Simulation summary

Q: What does optB86b-vdW on r²SCAN geometries give for interstitial Cu in Ti [P63/mmc] (remark: not checked against measurements; it pushes an atom of Ti off its site)?
A: The heat of solution of Cu from bulk copper is 1.90 eV.

Q: What does HSE06 on r²SCAN geometries give for an extra Na in BPSG doped at 3 B and 2 P per 14 Si (defect charge +1, E_F at mid-gap, mean over cells (lowest-energy site in each)) (remark: not checked against measurements; the glass is a bond-switching model)?
A: The solution energy (atomic Na reference) is -3.58 eV.

Task: estimate the r²SCAN+rVV10 result for one Ar atom in borosilicate glass (BSG) with 4 B atoms per 15 Si atoms (Si30B8O72 cell) (most stable site in a single supercell, center 3.02 Å from the nearest unperturbed host atom, shortest guest–host distance d(Ar–O) = 3.20 Å) (remark: not checked against measurements; the glass is a bond-switching model).
Answer: insertion energy (from the gas phase, negative when bound) -0.25 eV and zero-point vibrational energy (ZPVE) correction to the solution energy 0.01 eV

Q: What does r²SCAN give for Cu_Ta in Ta [Im-3m, cubic] (remark: not checked against measurements)?
A: The heat of solution of Cu from bulk copper is 0.67 eV.